Calculated properties

Formula & Symmetry & System & Theory & Remark & Energy measured from that of the P$\bar{6}$m2 ordering with an unlike-pair fraction of 25% [meV atom⁻¹] \\
\hline
Ta2AsP & P-6m2 & P-6m2 order with 62% unlike pairs & DFT-PBEsol & doubtful: it includes the strain energy of another functional's geometry & 18.16 \\
TaNbC2 & P-6m2 & P-6m2 order with 62% unlike pairs & DFT (LDA) & doubtful: it includes the strain energy of another functional's geometry & -0.267 \\